At the PBEsol level, Y3CTe (Cmcm) shows a θD^el of 348.8 K.

According to r²SCAN, BiNbTiZr₅ (Amm2, #38) has a mean interatomic distance between zirconium and its 10 nearest neighbouring atoms of 3.116 angstrom.

At the r²SCAN+SOC level, a neutral Cu vacancy (site 1 of 2) in NbCu2 (P63/mmc) (36-atom cell) shows a N(E) within ~0.4 eV of EF of 1.057 states/eV per atom.

According to PBEsol, the point defect In(Fe) in ε-FeSi (P2₁3, #198) (1 of 16 replaced) has a lattice constant a of 4.456 angstrom, an average nearest-neighbor distance at the 13-coordinate dopant site of 2.654 angstrom and a relative change in volume per atom of 3.646 %.

According to HSE03, a (010)-oriented surface of CuV₉ (Cmmm, #65) (4.0 Å thick film) has a N(E) within ~0.2 eV of EF of 1.163 states/eV per atom.

At the r²SCAN+SOC level, a (110)-oriented surface of antifluorite Rb₂O (14.2 Å thick film) shows an E_vac − E_VBM of 2.2 eV.

At the r²SCAN level, Al substituting for Ga (site 3 of 4) in Ga6PAs5 (Pmm2) (1 in 12) shows a lattice constant a of 3.982 angstrom, a unit cell dimension b of 11.96 angstrom, a lattice parameter c of 5.625 angstrom, an average nearest-neighbor distance at the 4-coordinate dopant site of 2.449 angstrom and a relative change in volume per atom of 0.070 %.

At the PBEsol level, the point defect N(As) (site 2 of 2) in In₄PAs₂Sb (I4̄, #82) (1 of 8 replaced) shows a calculated HOMO-LUMO gap of 0.000 eV.